DFT results

A two-dimensional structure of PbMnCl$_{2}$I$_{2}$ was studied in PBEsol+U (remark: doubtful), where its CBM effective mass equals 0.37 m_0.